Calculations on the reaction O-H* + RuCpEt(CO)2 → O-RuEt(CO)2* + CpH (RuCpEt(CO)2 = dicarbonyl(cyclopentadienyl)(ethyl)ruthenium) at a full inhibitor layer of bis(dimethylamino)dimethylsilane (bound by SiMe2(NMe2)2 + H* → SiC4H12N* + C2H7N; 0.7 per nm²) on methyl-functionalized amorphous SiO2 (model of SiOCH) with 2.8 Si-CH3/nm² and 1.4 OH/nm² (in-plane cell area 1.45 nm², pressure of the gas 10 Pa) with transition-state theory on ωB97M-V//r²SCAN+rVV10 (remark: not checked against measurements; one patch of a glass that a learned potential made; the slab may have a lower form; with estimated vibrations) yield a Arrhenius activation energy of the reaction from the adsorbed state (250 °C) of 2.02 eV, a log10 of the rate constant of the reaction from the adsorbed state in s⁻¹ (250 °C) of -7.1, a log10 of the reverse rate constant in s⁻¹ (250 °C) of 9.1, a Arrhenius activation energy of desorption of the gaseous product (250 °C) of 0.93 eV, a log10 of the rate constant of desorption of the gaseous product in s⁻¹ (250 °C) of 8.6 and a log10 of the reaction probability per collision (250 °C) of -19.5.
Calculations on the reaction Ru(dmbd)(CO)3 → Ru(dmbd)(CO)2* + CO (Ru(dmbd)(CO)3 = tricarbonyl(2,3-dimethylbutadiene)ruthenium) on β-Si3N4(0001) with surface group densities of 6.0 nm⁻² (OH) and 6.0 nm⁻² (NH) (in-plane cell area 1.50 nm², pressure of the gas 10 Pa) with transition-state theory on r²SCAN+rVV10 (remark: this method missed its lab check on sticking probabilities; the slab has a lower form; with estimated vibrations) yield a Arrhenius activation energy of the reaction from the adsorbed state (250 °C) of 1.53 eV, a log10 of the prefactor of the reaction from the adsorbed state in s⁻¹ (250 °C) of 13.4, a log10 of the rate constant of the reaction from the adsorbed state in s⁻¹ (250 °C) of -1.3, a log10 of the reverse rate constant in s⁻¹ (250 °C) of 10.8 and a log10 of the reaction probability per collision (250 °C) of -14.0.